At the PBE+D3(BJ) level, Mo2SSe3 (P-6m2) (-0.5% biaxial strain in the (0001) plane) shows a strain perpendicular to the (0001) plane of 0.194 %.